Formula  Symmetry  Case  Functional  Remark  Result
CoPdGe  P4/nmm  (100) facet, film 8.9 angstroms in thickness  optB88-vdW  -  electronic DOS in a window of about ±0.2 eV centered on the Fermi energy 0.993 states/eV per atom; spin polarisation of the electronic states near the Fermi level -47.65 %; maximum spin magnetic moment on a single atom 1.066 μB
Zr2TiN3  P-3m1  -  PBEsol  -  electronic DOS in a window of about ±0.2 eV centered on the Fermi energy 0.339 states/eV per atom
AlCu  R-3m  (11-20) facet, film 8.2 angstroms in thickness  PBEsol  -  electronic DOS in a window of about ±0.2 eV centered on the Fermi energy 0.446 states/eV per atom
CoNiSi2  P21  (001) facet, film 4.4 angstroms in thickness  AM05  -  electronic DOS in a window of about ±0.2 eV centered on the Fermi energy 0.579 states/eV per atom
TiNb3C2N2  P-6m2  (11-20) facet, film 7.6 angstroms in thickness  r2SCAN  -  electronic DOS in a window of about ±0.2 eV centered on the Fermi energy 0.576 states/eV per atom
PtCdSb3  I4mm  sheet, 2 layers  PBE+D3(BJ)  -  electronic DOS in a window of about ±0.2 eV centered on the Fermi energy 0.506 states/eV per atom
Pd2GeSi  Pmn21  -  PBE  -  electronic DOS in a window of about ±0.2 eV centered on the Fermi energy 0.268 states/eV per atom
Ru3Rh  Pmmn  (010) facet, film 4.3 angstroms in thickness  PBE  -  electronic DOS in a window of about ±0.2 eV centered on the Fermi energy 1.742 states/eV per atom
cobalt distannide (CoSn2)  -  slab model of the (101) surface, around 8 Å in thickness  PBE  -  electronic DOS in a window of about ±0.2 eV centered on the Fermi energy 0.684 states/eV per atom
InZrCN  P4/mmm  (110) facet, film 7.0 angstroms in thickness  LDA  -  electronic DOS in a window of about ±0.2 eV centered on the Fermi energy 0.290 states/eV per atom
alpha-AgF2  Pbca  sheet, 1 layer  revPBE+D3(BJ)  -  electronic DOS in a window of about ±0.2 eV centered on the Fermi energy 0.831 states/eV per atom
B2 RuAl  Pm-3m  (110) surface, 17.0 Å film  PBE  -  electronic DOS in a window of about ±0.2 eV centered on the Fermi energy 0.902 states/eV per atom
NaBi  P4/mmm  (110) surface, 14.4 Å film  PBEsol  -  electronic DOS in a window of about ±0.2 eV centered on the Fermi energy 0.457 states/eV per atom
W2Si3Ge  Amm2  (010) facet, film 9.1 angstroms in thickness  PBEsol  doubtful  electronic DOS in a window of about ±0.2 eV centered on the Fermi energy 0.490 states/eV per atom
Co2NiSi6  I4/mmm  (100) facet, film 5.7 angstroms in thickness  LDA  -  electronic DOS in a window of about ±0.2 eV centered on the Fermi energy 0.489 states/eV per atom
Ta2C  Fd-3m  (001) surface, 8.8 Å film  PBE  -  electronic DOS in a window of about ±0.2 eV centered on the Fermi energy 0.679 states/eV per atom